We ran SevenNet-l3i5 (machine-learned potential) on tetragonal MgZn2O3 (#119) ((001) biaxial strain, ε_∥ = +2.4%, ε_⊥ = 0) and found that its lowest optical phonon at the zone centre (negative if imaginary) is 121.2 cm⁻¹.